Computed values

[MGGAC] W2CoAl3 (space group R-3m), -3% biaxial strain in the (0001) plane: computed band gap = 0.00 eV
[HSE] 2H-SnS2 (space group P-3m1): computed band gap = 2.31 eV [experiment: band gap 2.28 eV (single crystal, p-type, halogen-free vapor transport, 5% excess sulfur)]
[r2SCAN+rVV10] Ge3PbSe6 (space group Pm): computed band gap = 0.00 eV
[DSH] BaO3Si (space group R-3m): computed band gap = 6.93 eV